Within r2SCAN meta-GGA, Ca3Sn5 (Cmcm, No. 63) is found to have an energy width ΔE of the hyperbolic window of 0.00 eV and a mean interband ε″ (800–2500 nm) of 37. Within r2SCAN meta-GGA, CaPd4Sn2Y (P-6m2, No. 187) is found to have an energy width ΔE of the hyperbolic window of 0.00 eV and a mean interband ε″ (800–2500 nm) of 15. Within r2SCAN meta-GGA, Ca2Pd2GaAl (Ibam) is found to have an energy width ΔE of the hyperbolic window of 0.00 eV and a mean interband ε″ (800–2500 nm) of 30. AuPd3Zr8 (P4/mmm, No. 123) was studied in r2SCAN meta-GGA, where its energy width ΔE of the hyperbolic window equals 0.00 eV and its mean interband ε″ (800–2500 nm) equals 39. Within r2SCAN meta-GGA, CoFe3Zr2 (P63/mmc, No. 194) is found to have an energy width ΔE of the hyperbolic window of 0.00 eV and a mean interband ε″ (800–2500 nm) of 41. Cu3Si (C2/m) was studied in r2SCAN meta-GGA, where its energy width ΔE of the hyperbolic window equals 0.00 eV and its mean interband ε″ (800–2500 nm) equals 27. Within r2SCAN meta-GGA, Hf3NPd (Cmcm, No. 63) is found to have an energy width ΔE of the hyperbolic window of 0.00 eV and a mean interband ε″ (800–2500 nm) of 32. Within r2SCAN meta-GGA, Ti2Pd5Pt5 (C2/m) is found to have an energy width ΔE of the hyperbolic window of 0.00 eV and a mean interband ε″ (800–2500 nm) of 57.